DFT results

| Compound | Space group | Case | Method | Result |
|---|---|---|---|---|
| TaPd | P4/mmm | (110) surface, 11.8 Å film | r²SCAN | WF 4.28 eV |
| ClSbSe | P2_1/m, No. 11 | two-dimensional structure, 1 ML | EV93 | VBM depth below vacuum 5.76 eV |